Q: What does ωB97M-V/SMD//B3LYP-D4 with 12 explicit outer waters give for aqueous-phase [Pd(NO$_3$)$_2$(H$_2$O)$_2$] (square planar, singlet, ligand bound by 2 O; ligand, in any protonation state: nitrate)?
A: The net IAO charge on the outer-sphere waters is 0.25 e.

Q: What does ωB97M-V/SMD//B3LYP-D4 with 12 explicit outer waters give for aqueous [Pt(C2O4)(OH)(H2O)]⁻ (square planar, singlet, ligand bound by 2 carboxyl O; ligand, in any protonation state: oxalate)?
A: The net IAO charge on the outer-sphere waters is -0.17 e.

Q: What does ωB97M-V/SMD//B3LYP-D4 with 12 explicit outer waters give for the [Mn(C$_2$O$_4$)(H$_2$O)$_4$]⁺ cation in water (octahedral, quintet, ligand bound by 2 carboxyl O; ligand, in any protonation state: oxalate)?
A: The net IAO charge on the outer-sphere waters is 0.51 e.

Task: estimate the ωB97M-V/SMD//B3LYP-D4 with 12 explicit outer waters result for aqueous-phase [Ba(C$_4$H$_4$O$_6$)(H$_2$O)$_6$] (tricapped trigonal prismatic, singlet, ligand bound by 2 alcohol OH and 1 carboxyl O, protonated at coordinated alcohol O ×2; ligand, in any protonation state: L-tartrate).
Answer: net IAO charge on the outer-sphere waters -0.02 e

Task: estimate the ωB97M-V/SMD//B3LYP-D4 with 12 explicit outer waters result for the [V(C$_2$O$_4$)(H$_2$O)$_4$]⁺ cation in water (octahedral, triplet, ligand bound by 2 carboxyl O; ligand, in any protonation state: oxalate).
Answer: net IAO charge on the outer-sphere waters 0.49 e

Q: What does ωB97M-V/SMD//B3LYP-D4 with 12 explicit outer waters give for aqueous [LaCl2(OH)(H2O)4] (pentagonal bipyramidal, singlet)?
A: The net IAO charge on the outer-sphere waters is 0.02 e.

Q: What does ωB97M-V/SMD//B3LYP-D4 with 12 explicit outer waters give for the [La(H$_3$SiO$_4$)(OH)(H$_2$O)$_6$]⁺ cation in water (square antiprismatic, singlet, ligand bound by 1 O, protonated at O ×3; ligand, in any protonation state: silicate)?
A: The net IAO charge on the outer-sphere waters is 0.18 e.

Q: What does ωB97M-V/SMD//B3LYP-D4 with 12 explicit outer waters give for the monoanion [Ge(C$_4$H$_4$O$_5$)(OH)$_3$]⁻ in water solution (trigonal bipyramidal, singlet, ligand bound by 1 alcohol O and 1 carboxyl O, protonated at carboxyl O; ligand, in any protonation state: L-malate)?
A: The net IAO charge on the outer-sphere waters is -0.18 e.